Relaxed structures from a DFT study of these cases:
- the reaction Al(Me2amd)2* + F* + H(Me2amd)(g) → Al(Me2amd)3* + HF(g) (Me2amd = N,N'-dimethylacetamidinate) at a top Al atom (originally bonded to 5 F) on α-AlF3(11-20)
- the reaction Al(Me2amd)3* → Al vacancy + Al(Me2amd)3(g) (Me2amd = N,N'-dimethylacetamidinate) at a top Al atom (originally bonded to 5 F) on α-AlF3(11-20)
- the reaction Al* + 3 F* → Al vacancy + AlF3(g) at a top Al atom (originally bonded to 5 F) on α-AlF3(11-20)
- the reaction Al* + 3 F* + 3 H(Me2amd)(g) → Al vacancy + Al(Me2amd)3(g) + 3 HF(g) (Me2amd = N,N'-dimethylacetamidinate) at a top Al atom (originally bonded to 5 F) on α-AlF3(11-20)
- the vacancy left by removing a top Al atom (originally bonded to 5 F) and 3 F on α-AlF3(11-20)
- the etch reaction AlF3(s) + 3 H(Me2amd)(g) → Al(Me2amd)3(g) + 3 HF(g) (Me2amd = N,N'-dimethylacetamidinate) of bulk AlF3 (R-3c)
- a top Al atom (originally bonded to 5 F) carrying 2 Me2amd (the surface has 2 F fewer; Me2amd = N,N'-dimethylacetamidinate) on α-AlF3(11-20)
- a top Al atom (originally bonded to 5 F) carrying 3 Me2amd (the surface has 3 F fewer; Me2amd = N,N'-dimethylacetamidinate) on α-AlF3(11-20)

They can include metastable forms and reference structures, such as a clean host or a free molecule. Learned potentials proposed many of the starting structures, and made any amorphous part.

A slab (Al32C12F93H27N6), relaxed in r2SCAN+rVV10 with the first 20 atoms held:
170
Lattice="11.8504 0 0 4.3882 11.694 0 0 0 30" pbc="T T F"
F 0.965 1.328 6.005
F 8.915 1.521 6.021
F 5.028 4.251 6.005
F 12.96 4.435 6.013
F 9.062 7.156 6.022
F 5.164 7.356 6.008
F 13.143 10.1 6.006
F 9.213 10.267 6
F 6.961 2.878 6.901
F 11.018 5.801 6.902
F 15.077 8.724 6.902
F 7.287 11.648 6.902
Al 1.901 1.391 7.354
Al 7.961 1.445 7.357
Al 5.964 4.315 7.354
Al 12.016 4.366 7.356
Al 10.017 7.234 7.358
Al 4.225 7.288 7.354
Al 8.283 10.21 7.353
Al 14.081 10.161 7.354
F 12.883 2.877 7.974
F 5.093 5.801 7.972
F 9.159 8.726 7.974
F 13.206 11.647 7.974
F 6.487 0.771 8.115
F 3.369 2.071 8.119
F 7.422 4.99 8.148
F 2.764 6.619 8.146
F 11.493 7.919 8.098
F 10.56 3.689 8.152
F 6.827 9.529 8.165
F 15.533 10.838 8.161
F 5.385 3.419 8.747
F 13.499 9.267 8.749
F 1.312 0.498 8.755
F 8.553 2.327 8.77
F 12.595 5.255 8.759
F 9.434 6.345 8.76
F 4.797 8.176 8.762
F 8.864 11.105 8.756
F 3.065 4.348 9.204
F 11.176 10.193 9.19
F 10.856 1.414 9.273
F 7.113 7.259 9.261
Al 3.956 2.863 9.644
Al 12.065 8.702 9.63
Al 10.295 11.68 9.64
Al 9.978 2.911 9.688
Al 8.014 5.779 9.68
Al 14.017 5.826 9.665
Al 6.201 8.726 9.706
Al 16.141 11.623 9.697
F 4.933 1.42 10.11
F 8.989 4.34 10.138
F 13.031 7.264 10.111
F 5.259 10.184 10.15
F 10.659 8.076 10.53
F 7.307 0.608 10.565
F 2.562 2.251 10.57
F 11.368 3.532 10.626
F 6.61 5.173 10.607
F 7.62 9.361 10.602
F 14.749 10.984 10.63
F 3.522 6.422 10.652
F 4.574 3.712 11.107
F 13.422 4.971 11.141
F 12.653 9.568 11.101
F 9.699 10.835 11.135
F 0.569 0.78 11.159
F 9.348 2.072 11.181
F 8.664 6.621 11.15
F 5.531 7.886 11.176
F 6.99 2.902 11.59
F 11.052 5.803 11.608
F 15.025 8.681 11.628
F 7.341 11.67 11.611
Al 7.918 1.438 12.04
Al 10.097 7.262 12.036
Al 8.293 10.215 12.033
Al 2.001 1.439 12.072
Al 5.955 4.312 12.057
Al 12.05 4.394 12.097
Al 14.04 10.109 12.071
Al 4.083 7.232 12.166
F 12.903 2.885 12.52
F 5.047 5.782 12.536
F 9.187 8.739 12.465
F 13.197 11.645 12.484
F 11.514 7.84 12.937
F 6.501 0.923 13
F 3.368 2.009 13.04
F 10.631 3.806 13.046
F 7.352 4.916 13.026
F 6.9 9.657 13.011
F 15.427 10.699 13.06
F 2.738 6.725 13.259
F 1.333 0.578 13.526
F 5.389 3.479 13.502
F 9.481 6.43 13.523
F 13.458 9.235 13.512
F 8.507 2.186 13.615
F 12.643 5.177 13.608
F 4.812 8.098 13.577
F 8.874 10.993 13.582
F 10.853 1.412 13.788
F 7.14 7.277 13.797
F 11.363 10.399 13.812
F 3.05 4.325 13.891
Al 8.061 5.818 14.345
Al 16.152 11.636 14.331
Al 9.95 2.881 14.357
Al 6.252 8.747 14.35
Al 11.902 8.758 14.449
Al 10.273 11.692 14.379
Al 3.978 2.984 14.582
F 4.98 1.486 14.834
F 8.958 4.312 14.784
Al 2.167 5.614 14.805
F 5.258 10.187 14.787
H 11.032 5.604 14.987
F 10.307 8.615 15.067
H 2.994 0.24 15.155
H 3.199 8.182 15.428
N 12.457 7.01 15.597
N 2.545 2.227 15.656
N 3.772 6.197 15.724
F 11.151 0.053 15.873
F 10.623 2.824 15.869
F 7.501 5.933 15.897
C 11.291 6.121 15.898
F 6.935 8.729 15.861
C 2.622 0.804 16.001
F 10.734 11.52 15.969
N 4.707 4.069 16.083
C 3.766 7.593 16.144
N 12.803 9.168 16.113
H 10.435 6.718 16.208
H 4.765 8.024 16.231
H 1.663 0.379 16.291
N 1.806 4.34 16.311
C 4.588 5.36 16.396
H 13.274 11.176 16.365
C 1.835 3.002 16.46
H 11.508 5.361 16.642
C 12.587 7.983 16.594
H 3.31 0.64 16.837
H 5.338 2.193 16.803
C 5.476 3.245 17.032
H 6.549 3.454 16.975
C 13.089 10.298 16.973
H 3.305 7.738 17.132
H 12.35 1.548 17.266
H 5.815 6.858 17.327
H 13.96 6.029 17.503
C 1.115 2.372 17.624
C 13.669 4.993 17.625
C 5.316 5.929 17.586
H 13.987 10.108 17.568
H 12.25 10.515 17.638
H 6.075 5.268 17.979
H 12.301 3.069 18.118
H 5.149 3.397 18.063
H 12.711 4.974 18.147
C 12.305 7.797 18.051
H 2.559 4.533 18.288
H 11.911 6.818 18.285
H 1.824 1.968 18.352
H 4.588 6.148 18.375
H 11.579 8.556 18.352
H 13.207 7.972 18.641
